Simulation summary

r2SCAN predicts that ZrRuRhGa in F-43m has a unit-cell parameter a of 6.265 Å, a theoretical density of 9.859 g/cm^3 and a nearest-neighbor distance averaged over all atoms of 2.713 Å. r2SCAN predicts that ZnCoZr in Cmcm (under uniaxial strain of +1.6% in the [001] direction) has a unit-cell parameter a of 3.981 Å, a length of lattice vector b of 8.899 Å, a c lattice constant of 5.166 Å, a theoretical density of 7.822 g/cm^3, a nearest-neighbor distance averaged over all atoms of 2.565 Å and a distance from zirconium to the closest atom in its first coordination shell of 2.647 Å. r2SCAN predicts that Sr3Na3P2Sb in P-62m has a unit-cell parameter a of 7.833 Å, a c lattice constant of 4.626 Å, a theoretical density of 3.482 g/cm^3 and a nearest-neighbor distance averaged over all atoms of 3.082 Å. r2SCAN predicts that Al4NP2As in R3m (P = 6 GPa) has a unit-cell parameter a of 3.647 Å, a c lattice constant of 36.22 Å, a theoretical density of 3.090 g/cm^3, a nearest-neighbor distance averaged over all atoms of 2.171 Å and an average distance from the Al site to its first coordination shell of 2.241 Å. r2SCAN predicts that Mg4IrCu in I422 has a unit-cell parameter a of 6.338 Å, a c lattice constant of 5.366 Å, a theoretical density of 5.438 g/cm^3, a nearest-neighbor distance averaged over all atoms of 2.689 Å and an average distance between Cu and its 10 nearest neighbours of 2.690 Å. HSE06 predicts that B2PAs in Pmc21 (-1.2% biaxial strain in the (001) plane) has a unit-cell parameter a of 3.228 Å, a length of lattice vector b of 5.596 Å, a c lattice constant of 5.424 Å, a theoretical density of 4.322 g/cm^3, a nearest-neighbor distance averaged over all atoms of 1.962 Å and a distance from arsenic to the closest atom in its first coordination shell of 2.025 Å. r2SCAN gives AuPt4 in I4/m a unit-cell parameter a of 6.349 Å, a c lattice constant of 3.896 Å, a theoretical density of 20.66 g/cm^3, a nearest-neighbor distance averaged over all atoms of 2.783 Å and an average distance between Au and its 12 nearest neighbours of 2.816 Å. r2SCAN predicts that TlCs4Br5 in I4 has a unit-cell parameter a of 11.34 Å, a c lattice constant of 7.253 Å, a theoretical density of 4.042 g/cm^3, a nearest-neighbor distance averaged over all atoms of 3.434 Å, a distance from cesium to the closest atom in its first coordination shell of 3.583 Å and a distance from cesium to the furthest atom in its first coordination sphere of 3.722 Å. r2SCAN predicts that Zn3CdO4 in P-4m2 has a unit-cell parameter a of 3.290 Å, a c lattice constant of 9.453 Å, a theoretical density of 6.047 g/cm^3 and a nearest-neighbor distance averaged over all atoms of 2.003 Å. r2SCAN predicts that MgCd4S3Te2 in I-4m2 has a unit-cell parameter a of 4.364 Å, a c lattice constant of 30.15 Å, a theoretical density of 4.773 g/cm^3 and a nearest-neighbor distance averaged over all atoms of 2.628 Å. r2SCAN predicts that GaIn4N5 in Imm2 has a unit-cell parameter a of 3.453 Å, a length of lattice vector b of 17.36 Å, a c lattice constant of 4.897 Å, a theoretical density of 6.776 g/cm^3 and a nearest-neighbor distance averaged over all atoms of 2.077 Å. r2SCAN predicts that RhPt in R-3m has a unit-cell parameter a of 2.742 Å, a c lattice constant of 13.38 Å, a theoretical density of 17.05 g/cm^3, a nearest-neighbor distance averaged over all atoms of 2.734 Å and an average distance between Pt and its 12 nearest neighbours of 2.738 Å.